DFT results

mBEEF run on monoclinic InScF4 (space group C2/c) (remark: doubtful: it includes the strain energy of another functional's geometry) finished: heat of formation = -3.42 eV per atom